Simulation summary

Crystal  Space group  System  experiment  Method  Remark  Result
RbKS5  Cm  -  -  r²SCAN  -  hole mass (harmonic mean over directions) 1.797 m_e; shear modulus (Hill average) 4.00 GPa; Young's modulus (Hill average) 10.35 GPa; Poisson's ratio (Hill average) 0.295; longitudinal speed of sound in a polycrystal 2.517 km/s
Mg2SeS  P-4m2  -  -  r²SCAN  doubtful  hole mass (harmonic mean over directions) 0.675 m_e
Fr2AsOF5  I4mm  -  -  DFT-LDA  doubtful  hole mass (harmonic mean over directions) 2.041 m_e
Ga5P3As2  C2  -3% biaxial strain in the (010) plane  -  DFT-LDA  -  hole mass (harmonic mean over directions) 0.162 m_e
wolframite InTaO4  P2/c  -  -  r²SCAN  -  hole mass (harmonic mean over directions) 2.002 m_e
Al6GaIn3As6Sb4  C2  +2% uniaxial strain along [100]  -  r²SCAN  -  hole mass (harmonic mean over directions) 0.169 m_e; energy relative to the unstrained cell 2.194 meV/atom; uniaxial stress, positive in tension 1.319 GPa
Ge2N2O  Imm2  +2% biaxial strain in the (100) plane, other dimensions held  -  PBEsol+D3(BJ)  -  hole mass (harmonic mean over directions) 1.303 m_e
rocksaline WMgN2  -  +1% biaxial strain in the (0001) plane  -  r²SCAN  -  hole mass (harmonic mean over directions) 0.362 m_e; energy relative to the unstrained cell 4.311 meV/atom; mean in-plane stress, positive in tension 7.375 GPa
zinc blende InP  -  -  hole mass 0.4 m_e (sphalerite)  r²SCAN  -  hole mass (harmonic mean over directions) 0.166 m_e
PbCuInS3  Ama2  -  -  GGA-PBEsol  -  hole mass (harmonic mean over directions) 1.324 m_e
CdNaPS4  I-4  -  -  GGA-PBEsol  -  hole mass (harmonic mean over directions) 1.575 m_e
AlScGa2O6  C2/m  -  -  r²SCAN  -  hole mass (harmonic mean over directions) 1.197 m_e
HgPbS2  P21/m  -  -  DFT-LDA  -  hole mass (harmonic mean over directions) 0.846 m_e
CaBaNH  P63mc  +2.4% uniaxial strain along [0001], other dimensions held  -  HSE  doubtful: two programs disagree under PBEsol  hole mass (harmonic mean over directions) 1.771 m_e
montroydite (HgO)  Pnma  -0.8% biaxial strain in the (010) plane  -  LMBJ  doubtful  hole mass (harmonic mean over directions) 1.526 m_e
C22H18O2  P-1  at 0.5 GPa  -  SG4  doubtful  hole mass (harmonic mean over directions) 3.886 m_e